1. YAl<sub>3</sub>N<sub>4</sub> (space group Cm, monoclinic), Re<sub>Al</sub> defect, an ordered alloy, on the 2a site with 4 N neighbours at a mean 1.96 Å: HSE distance from the Re atom to its nearest neighbour, N (charge +4) 1.79 Å, displacement of the Re atom from the lattice site (charge +4) 0.10 Å, distance from the Re atom to its nearest neighbour, N (charge +3) 1.81 Å, displacement of the Re atom from the lattice site (charge +3) 0.08 Å, distance from the Re atom to its nearest neighbour, N (charge +2) 1.83 Å, displacement of the Re atom from the lattice site (charge +2) 0.10 Å
2. perovskite cell of 8 SrZrO<sub>3</sub> units with co-substitution of 1 Zr by In and 1 O by F, lowest arrangement found, stress-free, space group P1, pseudocubic axes a ≤ b ≤ c: LDA (remark: not checked against measurements) lattice constant a 4.058 Å, lattice constant b 4.059 Å, lattice constant c 4.065 Å, volume per formula unit 66.95 Å³, mean bond angle at the anions that join octahedra 153.4 degrees, largest deviation of a cell angle from 90° 0.6 degrees
3. amorphous indium gallium oxide with an atomic In:Ga ratio of 1:5, Ga atom (bonded to 4 O; to 5 O without the defect; 3.69 Å from the defect) at an O vacancy (charge +2; the missing O was bonded to 1 In and 2 Ga; nearest metals Ga at 2.5 Å, In at 2.7 Å, In at 3.4 Å, Ga at 3.6 Å and Ga at 3.7 Å): LAK on r2SCAN geometries (remark: such values missed their lab check; a learned potential made the glass; includes a lasting rearrangement of the glass) quadrupole coupling C_Q of ⁷¹Ga -26.5 MHz
4. reaction HF* → F* + H* on Ru/Si-terminated CsCl-type RuSi(110) precovered with 10.3 F per nm², 0.97 nm² cell: harmonic transition-state theory on optB88-vdW//rev-vdW-DF2 (remark: the same calculation in rev-vdW-DF2 missed its lab check on clean surfaces' barriers; the surface itself rearranges; the layer rearranges into a lower form than its reference; the layer has a lower arrangement that the search missed; the barrier may be too high, as the path starts above the reactants' lowest state; counts from the reactant's rearranged layer; the top may be too high, as its layer is in a higher form than the reactant's; the search may have missed a lower arrangement of the layer; may include a further rebuilding of the surface; the layer is metastable; a lower path, on which other bonds change too, may exist) log10 of the forward rate constant in s⁻¹ (200 °C) -3.0, log10 of the forward rate constant in s⁻¹ (300 °C) -0.3, log10 of the forward rate constant in s⁻¹ (400 °C) 1.7
5. bare Re(0001), ordered monolayer of the thiol C4H10S (R-SH → RS* + ½ H2, R = butyl), 3.81 molecules per nm², 1 per cell: optB88-vdW on rev-vdW-DF2 geometries (remark: not checked against measurements; noisy by about 0.05 eV) work function of the uncoated surface 5.26 eV
6. ordered GeSe<sub>0.75</sub>S<sub>0.25</sub> (space group P-1, triclinic), Sn<sub>S</sub> defect, an ordered alloy: DD-RSH-CAM (remark: a charge may not be stable) transition level above valence band (+4/+2) 0.21 eV, transition level below conduction band (+4/+2) 1.20 eV
7. α-cristobalite SiO<sub>2</sub>(101) surface with 4.9 single silanol groups per nm², band of the Si-O stretch of OH bonded to Hf and Si (mixed with the motion of the slab's own bonds; one mode per cell) at the reacting site after the step B-O-H* + HfCl4 → B-O-HfCl3* + HCl (earlier: BCl3 binds at O-H and loses Cl as HCl, then H2O replaces the grafted group's Cl with OH, releasing HCl (twice)), 1.6 nm² cell: rev-vdW-DF2 (remark: the product may have lower forms) mean length of the stretching bonds 1.669 Å
8. hydroxylated wurtzite ZnO(0001) surface with 5.6 OH per nm² in bridge sites, O atom (in C2H7O3Sn; bonded to C and Sn, and to Zn of the surface) of the adsorbed product of the step O-Sn(OMe)3* + H2O → O-Sn(OH)(OMe)2* + MeOH (earlier: Sn(OMe)4 monomer binds at O-H and loses OMe as MeOH), coverage 0.92 per nm²: r2SCAN+rVV10 (remark: the slab has an unscreened polarization field; the product may have lower forms) bond length O-C 1.41 Å, bond length O-Sn 2.08 Å, bond length O-Zn (to the surface) 2.01 Å, height above the adsorbate-free surface's top heavy atom 0.7 Å
9. C_O near the a-Al<sub>2</sub>O<sub>3</sub>/a-InGaZnO<sub>4</sub> interface, 1.2 Å into the amorphous InGaZnO4 from interface 1: HSE (remark: one site in one model; the glass itself may hold the carrier; includes a wider rearrangement of the stack; an unsure charge correction; its depth differs with its charge; this method missed its lab check) transition level above valence band of amorphous InGaZnO4 (+6/+4) 2.58 eV
10. Ru substituting for Co at the B20 CoSi(001)/Ti-terminated TiN(111) coincidence interface, substituting on the most open Co site, one solute atom per 1.15 nm², matched at 6:15 surface cells, rotated by 0°, TiN strained by 1.5% and -2.4%: r²SCAN (remark: not checked against measurements; an idealized interface, with no sites tried inside the TiN; r2SCAN probably overstates its magnetism; the host has moments that may be an artifact; the interface was relaxed in a higher electronic state) segregation energy from a substitutional site in bulk CoSi (negative if bound) -0.83 eV
11. Al<sub>3</sub>Ir (space group P6<sub>3</sub>/mmc, hexagonal), free-standing (10-10) slab, 1.94 nm thick,, 16 atomic layers, both faces Al-terminated: RPBE on rescaled r2SCAN geometries (remark: not checked against measurements; partly reconstructed from the ideal cut) excess energy over the bulk crystal (0 K, surplus atoms referred to Al metal) 0.115 eV/atom, excess energy per nominal surface area (0 K, surplus atoms referred to Al metal) 1.15 J/m²
12. NiCl<sub>2</sub>(10-14) with a single NiCl<sub>2</sub> unit added, reaction Ni* + 2 Cl* + DME(g) → NiCl2(DME)(g) (DME = 1,2-dimethoxyethane) at the added Ni atom (originally bonded to 4 Cl), 1.44 nm² cell: r2SCAN+rVV10 (remark: not checked against measurements) overall reaction energy per atom removed 0.00 eV
13. adsorbed Ru(OH) on Al/Ru-terminated RuAl(110): rev-vdW-DF2 (remark: this method missed its lab check) formation energy (against Ru(s), H2O(g) and H2(g)) 0.68 eV
14. amorphous In-Ga-Zn oxide (In:Ga:Zn = 3:1:1), In atom (neighbours O at 2.05, 2.08, 2.09 and 2.22 Å; H at 2.02 Å; nearest metal Zn at 3.15 Å; 2.02 Å from the defect) at an O vacancy holding one H (charge +1; as H on metal; the missing O was bonded to 4 In; nearest metals In at 2.1 Å, In at 2.3 Å, In at 2.3 Å, In at 2.5 Å and In at 3.1 Å): r²SCAN (remark: not checked against measurements; a learned potential made the glass; without the cell's charged background, about 0.2 eV higher per unit of positive charge; with the core hole its sign may differ) initial-state In 1s binding-energy shift (relative to its element's mean in the defect-free film) 0.27 eV, initial-state In 1s binding-energy shift (relative to the same atom without the defect) 0.19 eV
15. ordered Mg<sub>0.75</sub>Cd<sub>0.25</sub>Te (space group P-43m, cubic), Ag<sub>Mg</sub> defect, an ordered alloy: r2SCAN+rVV10 with HSE06 band edges (remark: this method missed its lab check) highest stable charge 1 e, lowest stable charge -1 e
16. gas-phase reaction Hf(OMe)3(SH) → Hf(OMe)3 + SH: PBE0-D3(BJ) (remark: not checked against measurements) reaction entropy at 298 K and 1 bar 155 J/(mol K)
17. amorphous indium gallium oxide with an atomic In:Ga ratio of 2:1, Ga atom (bonded to 6 O; 3.42 Å from the defect) at an O vacancy (charge 0; the missing O was bonded to 2 In and 2 Ga; nearest metals Ga at 1.6 Å, Ga at 1.7 Å, In at 2.6 Å, In at 2.8 Å and Ga at 3.4 Å): r²SCAN (remark: not checked against measurements; a learned potential made the glass; includes a lasting rearrangement of the glass; with the core hole its sign may differ) initial-state Ga 1s binding-energy shift (relative to its element's mean in the defect-free film) -0.13 eV, initial-state Ga 1s binding-energy shift (relative to the same atom without the defect) 0.17 eV
18. H<sub>3</sub>PO<sub>4</sub>-mediated Si–O bond scission in the SiO<sub>2</sub> model cluster Si(OH)<sub>3</sub>-OSiH<sub>3</sub> in water, 1 further explicit water, etchant at 1 mol/L, associative path: ωB97M-V/C-PCM//B3LYP-D4 (remark: this method missed its lab check; the change with temperature is unreliable) log10 of the Eyring rate per bond in s⁻¹ (80 °C, 1 mol/L of etchant) -0.2, log10 of the Eyring rate per bond in s⁻¹ (160 °C, 1 mol/L of etchant) 0.2
19. bare ZrN(100) following oxygen adsorption, 9.5 × 10¹⁴ cm⁻² O added, 0.84 nm² cell: r2SCAN+rVV10 (remark: a rebuilt layer, which a real surface needn't reach; the slab may be too thin) number of broken back bonds in the cell 21
20. GaN(0001) with OH on three in four of the top Ga atoms and H<sub>2</sub>O on the rest, recoil ejection of H2O from the surface, kick along the outward normal to the group H2O as a whole, which has 1 O-Ga bond to the surface and whose O lies 0.52 Å below the highest atom, 1.05 nm² cell at 0 K: RPBE on r2SCAN geometries (remark: not checked against measurements) frozen-atom removal energy (to take neutral H2O far away with every atom frozen) 1.80 eV
21. BN (boron nitride) (space group F-43m, cubic), B<sub>N</sub> defect, net spin 1 μB at charge +1 and 2 μB at charge 0: r²SCAN (remark: the spin is unsure; such values missed their lab check) emission width at 0 K (electron capture at charge +1) 0.85 eV
22. InGaZnO4 (space group P2/m), W on In's site next to Zn on Ga's site, with its cations ordered, on the In site with 6 O neighbours at a mean 2.19 Å, net spin 0 μB at charge +2 and 1 μB at charge +1: HISS (remark: such values missed their lab check) relaxation energy (charge +2, from the geometry of charge +1) 1.21 eV, Huang Rhys factor (charge +2, from the geometry of charge +1) 57, effective phonon energy (charge +2, along the +2/+1 configuration coordinate) 18 meV, relaxation energy (charge +1, from the geometry of charge +2) 1.34 eV, Huang Rhys factor (charge +1, from the geometry of charge +2) 65, effective phonon energy (charge +1, along the +2/+1 configuration coordinate) 17 meV
23. Sr and Sn co-doped wurtzite GaN (8.33% and 8.33% of cation sites, respectively), stress-free, one quasi-random Ga40Sr4Sn4N48 cell: r2SCAN+rVV10 (remark: not checked against measurements) electromechanical coupling kt² 1.8 %
24. bulk CoCl2 (space group R-3m), etch reaction CoCl2(s) + 2 HNMe2(g) → Co(NMe2)2(g) + 2 HCl(g): ωB97M-V//r2SCAN+rVV10 (remark: only r2SCAN+rVV10 has a lab check's verdict) overall reaction energy per atom removed 4.80 eV